Simulation summary

crystal & symmetry & system & functional & remark & result \\
\hline
HfZrO4 & Pc & defect pair of a H interstitial and a native O interstitial, polar orthorhombic phase, Hf and Zr in alternate (001) planes, charge +1, at a 3-fold site of O, C1 symmetry, atom: the defect's O, with 1 O, 2 Zr and 1 Hf as neighbours & DFT (r2SCAN) & - & largest principal self-force constant with all other atoms frozen 30.8 eV/Å²; on-site force constant along the intermediate principal axis (all other atoms fixed) 16.7 eV/Å²; smallest eigenvalue of the on-site force-constant matrix with all other atoms held fixed 4.52 eV/Å² \\
Al3Sc & Pm-3m & one P atom captured by the Al monovacancy, P coordination: 4 Sc + 8 Al & DFT (r2SCAN) & not checked against measurements & ZPE-uncorrected E_bind(P_i–vacancy) with attraction taken as positive 3.03 eV; interstitial P–vacancy binding energy including zero-point energy (positive = attractive) 3.05 eV \\
H2O on OH-terminated Si(111), all top-layer Si dangling bonds capped by OH & - & 0.87 intact molecules per nm² & RPA@PBEsol//r2SCAN+rVV10 & not checked against measurements; an idealized termination & adsorption energy (negative if bound) -0.64 eV \\
W segregated at the Σ9 (114)[1-10] symmetric tilt grain boundary in fcc Rh & - & Rh-site substitution, d = 1.1 Å from the GB plane, GB area per solute 1.23 nm² & DFT (r2SCAN) & this method missed its lab check & E_seg relative to a substitutional site in bulk Rh (negative if bound) -0.18 eV \\
gaseous GaClI2 & - & name: chlorodiiodogallium & ωB97X-D3(BJ) & - & Ga–Cl distance 2.121 Å; center-to-ligand Ga-I separation 2.434 Å; Cl-Ga-I bond angle 119 degrees; θ(I–Ga–I) 122 degrees \\
decomposition step of surface-bound cyclic C(CHC)CHCHCHCHCH to cyclic C(CC)CHCHCHCHCH plus adsorbed H on Ru(10-15) & - & - & harmonic transition-state theory on optB88-vdW//rev-vdW-DF2 & the same calculation in rev-vdW-DF2 missed its lab check on barriers & log10 k_fwd (s⁻¹) at 200 °C 5.1; log10 k_fwd (s⁻¹) at 300 °C 6.6; log10 k_fwd (s⁻¹) at 400 °C 7.6; log10(k_rev/s⁻¹) at 300 °C, per site at unit coverages 6.4 \\
interstitial F at the metastable form of the coincidence interface of Al3Sc(111) with N-terminated wurtzite AlN(000-1) & - & solute coverage 1 atom per 1.16 nm², 4:13 coincidence cell, 13.9° rotation, AlN strained 3.2% and 3.2% & DFT (PBEsol) & the same calculation in r2SCAN missed its lab check; an idealized interface, with no sites tried inside the AlN; the clean interface may be only metastable; the conductor would break within itself first; the fracture surfaces are metastable; includes a transfer of charge that parted faces wouldn't have & free-surface minus interface segregation energy per solute atom (Rice-Wang, negative = embrittling), with the solute on the AlN fracture surface 2.08 eV \\
polar o-ZrO2 with 6.25% of the cations replaced by Ge & - & (111)-oriented film at 0% epitaxial strain, biaxial, one Zr30Ge2O64 special quasirandom structure, uniform switching through the Pbcm phase, oxygen ions passing through the cation planes & r2SCAN+rVV10 & this method missed its lab check; real films switch at far lower fields & intrinsic coercive field from the maximum slope of the switching path, forward 16.4 MV/cm; ideal coercive field from the steepest point of the switching energy profile, backward 18.1 MV/cm \\
B + Al system (two neutral atoms in free space) & - & lowest electronic state found, unrestricted calculation & scalar-relativistic MP2 & unlike r2SCAN's & number of excess majority-spin electrons at a distance of 0.7 Å 0.00; number of excess majority-spin electrons at a distance of 0.8 Å 0.00; number of excess majority-spin electrons at a distance of 0.9 Å 0.00 \\
oxidation of the Si–H bond in the silicon cluster model Si(SiH3)(OH)2–H by HO2⁻ in aqueous solution & - & with 3 extra water molecules treated explicitly, 1 mol L⁻¹ etchant, oxidation via a multistep mechanism & B3LYP-D4/C-PCM & this method missed its lab check & Gibbs energy change at 25 °C on going from the structure at the foot of the ωB97M-V barrier to the one at its top 59.6 kJ/mol \\
cubic diamond (C) & - & H interstitial, using elemental reference phases for the atomic chemical potentials & rev-vdW-DF2 with HSE06 band edges & not checked against measurements & formation energy (EF = Eg/2) 5.05 eV; stable charge state q at midgap EF 0.00 e \\
pristine W(110) & - & reaction HfCl4 → HfCl3* + Cl* at a full inhibitor layer of 1,3-diisopropylimidazol-2-ylidene (bound by IiPr → C9H15N2* + ½ H2; 1.3 per nm²), in-plane cell area 1.48 nm² & rev-vdW-DF2//r2SCAN+rVV10 & not checked against measurements & transition-state energy relative to the separated reactants -2.04 eV; transition-state energy relative to the adsorbed state 0.02 eV; ETS(inhibited) − ETS(uninhibited), each at its best site 0.58 eV; reaction energy before product desorption, relative to the separated reactants -2.26 eV \\
Si dangling bond (backed by three O) with added H near the interface of SiO2 on Si(001) (model 4) & - & 3.8 angstroms inside the SiO2 (amorphous) from interface 1 & DFT (r2SCAN) & one site in one model; shallow levels aren't counted; a lower structure may be missing & stable charge state throughout the Si band gap 0.00 e \\
Ge substituting for Al at the 180° domain wall on (11-20) in wurtzite AlN & - & (11-20) armchair IDB, defect in the +1 charge state, 107 Å² of wall per defect, wall constrained to stay flat while moving & r2SCAN on r2SCAN+rVV10 geometries & not checked against measurements; uncorrected for its images' field, which can attract the wall & barrier to the wall stepping through the defect in the more favourable direction 2.273 eV; energy barrier for the domain wall to step through the defect in the harder direction 2.273 eV; overall activation energy for the domain wall to cross the defect, easier direction 2.354 eV; overall barrier to wall passage through the defect, higher-barrier direction 2.355 eV \\
breakdown of CHCH(C)O already adsorbed on molybdenum (111) into CHCHO* and adsorbed C & - & - & RPBE//rev-vdW-DF2 & not checked against measurements & ΔE_rxn (species adsorbed separately) -0.07 eV \\
ZnCl2 in solid form & - & framework structure, space group P21/c, 12 formula units per primitive cell & r2SCAN+rVV10//rev-vdW-DF2 & the same calculation in rev-vdW-DF2 missed its lab check on differences between like compounds; melting and decomposition are ignored & base-10 logarithm of the vapor pressure in Pa at 25 °C -13.1; base-10 logarithm of the vapor pressure in Pa at 250 °C -1.7; base-10 logarithm of the vapor pressure in Pa at 300 °C -0.4; base-10 logarithm of the vapor pressure in Pa at 350 °C 0.7; sublimation temperature at 1 Torr vapor pressure 704 K \\
Al substituting for one Si atom 2.1 Å beneath the Ru/Si-terminated (110) surface of CsCl-type RuSi & - & - & BEEF-vdW on rescaled rev-vdW-DF2 geometries & the same calculation in rev-vdW-DF2 missed its lab check on pure metals & substitution energy E_sub (Al on the Si site, elemental solid reference states) -0.38 eV; segregation energy E_seg with respect to the same type of site at a depth of 4.2 Å (negative if this site is favoured) 0.11 eV \\
Mg + Ag system (two neutral atoms in free space) & - & lowest electronic state found, positive when Ag carries the partial positive charge & scalar-relativistic r2SCAN & - & μ(R = 0.2 Å) -1.17 D; μ(R = 0.25 Å) -2.05 D; μ(R = 0.3 Å) -2.79 D; μ(R = 0.35 Å) -3.52 D; μ(R = 0.4 Å) -0.01 D; μ(R = 0.45 Å) 0.48 D \\
L21 Rh2CuSn & - & - & PBEsol + Boltzmann transport & the same calculation in r2SCAN missed its lab check & phonon contribution to the electrical resistivity at 295 K 4.75 μΩ-cm; phonon contribution to the electrical resistivity at 373 K 6.07 μΩ-cm; phonon contribution to the electrical resistivity at 673 K 10.9 μΩ-cm \\
the reaction AlBr2I* → AlBrI* + Br* on Al-terminated Al3Ta(110) & - & - & rev-vdW-DF2 & this method missed its lab check & reaction barrier measured from the adsorbed reactant 0.40 eV; apparent activation energy relative to the gas-phase reactant -2.13 eV \\
Ge(111), with one Cl on each top Ge atom & - & etch step (*Ge)3GeCl + H(g) → (*Ge)2GeHCl + *Ge• (H• breaking the Ge-Ge back bond), 1.25 nm² cell & r2SCAN+rVV10 & the saddle may be that of another motion & r(Ge-H) at the TS, bond formed 3.52 Å; Ge···Ge separation in the transition state, a bond that is broken 2.43 Å; lower bound on the imaginary frequency of the transition state 274 cm^-1 \\
initially clean Pt(111) after adsorption of 7.5 H atoms per nm² & - & 0.80 nm² slab cell & r2SCAN+rVV10 & r2SCAN+rVV10's magnetism here may be an artefact; this method missed its lab check on level shifts & E_vac − EF 5.54 eV; work function shift with respect to the unmodified surface -0.26 eV \\
CoCp adsorbed on Al/Co-terminated CoAl(110) & - & - & rev-vdW-DF2 & - & Bader net charge Q_ads -0.41 e; Δφ on adsorption at 0.91 nm² per adsorbate -0.59 eV; harmonic ν_max of the adsorbate 3152 cm^-1 \\
gas-phase dissociative ionization e⁻ + EtCpH → C6H7⁺ (SMILES [CH2]C1=CC=CC1) + CH3 + 2 e⁻ & - & parent molecule: 1-ethylcyclopentadiene & ωB97M-V//ωB97X-D3(BJ) & - & reaction threshold energy from thermochemistry at 0 K 9.86 eV \\